Within MS2, Mo6CuPt [Pm-3] (remark: doubtful) is found to have a density of states within about 0.4 eV of the Fermi level of 0.917 states/eV per atom.